Computed values

r2SCAN predicts that the (110) facet of TiPtO4 [I41md] (film thickness 13.8 Å) has a surface energy of 1.60 J/m².

rev-vdW-DF2 predicts that the (10-10) facet of Ti2Rh3Cu [P-3m1] (film thickness 7.4 Å) (remark: doubtful: it includes the strain energy of another functional's geometry) has a surface energy of 2.52 J/m².

PBEsol predicts that the (001) facet of CaMgF4 [C2/c] (film thickness 7.8 Å) has a surface energy of 0.63 J/m².

PBEsol gives the (100) facet of Hf2Ti2BiSb [I4mm] (film thickness 4.0 Å) a surface energy of 1.63 J/m².

HSE06 gives the (10-10) facet of CaAuSb [P63mc] (film thickness 8.1 Å) (remark: doubtful: it includes the strain energy of another functional's geometry) a surface energy of 0.77 J/m².

PBEsol gives the (100) surface of In5AsSb4 [I-4] (10.2 Å film) (remark: doubtful: the cells may differ in a second way, such as a distortion that only some of them made, so their differences needn't come from the stated change) a surface energy of 0.55 J/m².

r²SCAN+D3(BJ)-ATM+SOC predicts that the (110) facet of ZnPo [F-43m] (film thickness 6.7 Å) (remark: doubtful: it includes the strain energy of another functional's geometry) has a surface energy of 0.34 J/m².

rMS-RPBEl predicts that the (10-11) facet of RhPt [R-3m] (film thickness 9.4 Å) (remark: doubtful: it includes the strain energy of another functional's geometry) has a surface energy of 2.17 J/m².

N12 predicts that the (001) facet of HfFeGe [P4/nmm] (film thickness 6.2 Å) (remark: doubtful: it includes the strain energy of another functional's geometry) has a surface energy of 1.31 J/m².

TM predicts that the (001) facet of AuAg3 [Cmcm] (film thickness 9.4 Å) (remark: doubtful: it includes the strain energy of another functional's geometry) has a surface energy of 1.17 J/m².

TM predicts that the (100) facet of RbSrSb [P4/nmm] (film thickness 8.4 Å) has a surface energy of 0.46 J/m².

WC predicts that the (001) surface of FeB [Pnma] (7.9 Å film) (remark: doubtful: it includes the strain energy of another functional's geometry) has a surface energy of 3.20 J/m².

MACE-MPA-0 (machine-learned potential) gives the (100) facet of SrPdZnGe2 [I-4m2] (film thickness 6.4 Å) a surface energy of 0.83 J/m².

optB88-vdW gives the (100) facet of Mg2LaPd2 [I4/mmm] (film thickness 6.2 Å) (remark: doubtful: it includes the strain energy of another functional's geometry) a surface energy of 1.08 J/m².

r2SCAN gives the (101) facet of NbSiSb [P4/nmm] (film thickness 13.3 Å) a surface energy of 1.66 J/m².

PBEsol gives the (11-20) surface of CaCdPH [P63mc] (8.4 Å film) a surface energy of 0.76 J/m².

PBEsol gives the (100) facet of RbMgSb [P4/nmm] (film thickness 21.8 Å) a surface energy of 0.45 J/m².

PBEsol predicts that the (0001) facet of Y2Pt6Si [R-3m] (film thickness 5.8 Å) has a surface energy of 1.17 J/m².

HSE06 predicts that the (110) facet of YAu8Al2 [C2/m] (film thickness 12.1 Å) (remark: doubtful: it includes the strain energy of another functional's geometry) has a surface energy of 1.13 J/m².

PBEsol gives the (010) facet of arsenopyrite-type FeAsTe (film thickness 9.1 Å) a surface energy of 1.23 J/m².

HSE06 predicts that the (100) facet of ordered Ta0.5Nb0.5C [P4/nmm] (film thickness 9.4 Å) (remark: doubtful: it includes the strain energy of another functional's geometry) has a surface energy of 3.37 J/m².

r²SCAN+SOC gives the (11-20) facet of SrMgAu2Ge2 [P-3m1] (film thickness 11.1 Å) a surface energy of 0.90 J/m².

HSE06 predicts that the (010) facet of PbCd2Se3 [C2/c] (film thickness 12.3 Å) has a surface energy of 0.24 J/m².

r2SCAN gives the (001) surface of BaIn4Bi2 [P42/mnm] (8.0 Å film) a surface energy of 0.25 J/m².

BEEF-vdW gives the (101) facet of BaAlGeF [P4/nmm] (film thickness 15.5 Å) (remark: doubtful: it includes the strain energy of another functional's geometry) a surface energy of 0.66 J/m².

SevenNet-l3i5 (machine-learned potential) gives the (100) facet of Zr2Rh2Ag [P4/mbm] (film thickness 11.2 Å) a surface energy of 1.57 J/m².

BLYP predicts that the (10-10) facet of Sr3AuIn3Ge2 [P-62m] (film thickness 19.6 Å) (remark: doubtful: it includes the strain energy of another functional's geometry) has a surface energy of 0.50 J/m².

PBEsol predicts that the (110) facet of MgMnAu2 [P4/mmm] (film thickness 9.1 Å) has a surface energy of 1.15 J/m².

PBEsol predicts that the (11-20) surface of RbGdO2 [R-3m] (7.0 Å film) has a surface energy of 0.88 J/m².

r²SCAN+SOC predicts that the (100) surface of SrPdSi3 [I4mm] (4.3 Å film) (remark: doubtful: it includes the strain energy of another functional's geometry) has a surface energy of 0.94 J/m².

r²SCAN+D3(BJ)-ATM gives the (001) facet of MgZrN2 [Pnma] (film thickness 11.1 Å) a surface energy of 1.75 J/m².

PBEsol gives the (11-20) facet of 3R-ScAgO2 (film thickness 9.6 Å) a surface energy of 1.07 J/m².